HSE06 with r²SCAN's spin-orbit shift predicts that a bilayer with CaFI on top of phosphorene has a calculated band gap Eg of the bottom layer of 1.55 eV and a calculated band gap Eg of the top layer of 5.25 eV.